Computed values

Compound  Symmetry  System  Functional  Remark  Result
Au9Hf  C2/m  -  r2SCAN  -  Hf-5d N(EF) per eV per Hf atom 0.92; Au-5d N(EF) per eV per Au atom 0.090
WSi2O6  C2/c  -  r²SCAN+U  elastically unstable  second-order elastic constant C11 191 GPa; second-order elastic constant C12 87.4 GPa; second-order elastic constant C13 46.0 GPa; second-order elastic constant C22 168 GPa; second-order elastic constant C23 64.5 GPa; second-order elastic constant C33 229 GPa
Ca3Cu3Mg  Cmcm  -  r2SCAN  -  second-order elastic constant C11 62.7 GPa; second-order elastic constant C12 35.1 GPa; second-order elastic constant C13 37.2 GPa; second-order elastic constant C22 52.6 GPa; second-order elastic constant C23 29.4 GPa; second-order elastic constant C33 59.6 GPa
MnFeCoGa  Pmmm  -  r2SCAN  -  electric field gradient (EFG) Vzz at manganese nuclei -4.35 ×10²¹ V/m²; manganese electric field gradient (EFG) asymmetry parameter 0.31; absolute value of eQV_zz/h at the manganese nucleus 34.7 MHz; highest Mn NQR frequency 10.2 MHz; electric field gradient (EFG) Vzz at iron nuclei -7.48 ×10²¹ V/m²; iron electric field gradient (EFG) asymmetry parameter 0.66
Ag2FeO4  Fddd  -  r²SCAN+U  -  volume per atom 13.2 Å³/atom
CrNiS4Ti  Imma  -  r2SCAN  -  absolute value of eQV_zz/h at the chromium nucleus 4.05 MHz; highest Cr NQR frequency 2.23 MHz; electric field gradient (EFG) Vzz at titanium nuclei -1.00 ×10²¹ V/m²; titanium electric field gradient (EFG) asymmetry parameter 0.84; absolute value of eQV_zz/h at the titanium nucleus 5.99 MHz; highest Ti NQR frequency 1.19 MHz
Al5AuNi4  P4/mmm  -  r2SCAN  -  second-order elastic constant C11 230 GPa; second-order elastic constant C12 139 GPa; second-order elastic constant C13 144 GPa; second-order elastic constant C33 207 GPa; second-order elastic constant C44 95.0 GPa; second-order elastic constant C66 112 GPa
Y2Ir2Si  C2/c  -  r2SCAN  -  second-order elastic constant C46 9.9 GPa
CaNiSi2Zn  I-4m2  -  r2SCAN  -  average QTAIM charge of Ca 1.37 e; average QTAIM charge of Ni -0.41 e; average QTAIM charge of Zn 0.03 e; average QTAIM charge of Si -0.49 e
Y8NiPd2  C2/m  -  r2SCAN  -  mean Bader atomic volume of yttrium 21.5 Å^3; mean Bader atomic volume of nickel 38.6 Å^3; mean Bader atomic volume of palladium 38.4 Å^3
MgNi2Sn  P63/mmc  119Sn Mössbauer spectrum  r2SCAN  -  isomeric shift of Sn referred to CaSnO3 or SnO2 1.38 mm/s; Sn quadrupole splitting 1.04 mm/s; electric field gradient (EFG) Vzz at tin nuclei -12.6 ×10²¹ V/m²; tin electric field gradient (EFG) asymmetry parameter 0.00
S2Se2Y3  C2/m  -  r²SCAN+rVV10  -  Y-4d N(EF) per eV per Y atom 0.48; Se-4p N(EF) per eV per Se atom 0.049; S-3p N(EF) per eV per S atom 0.041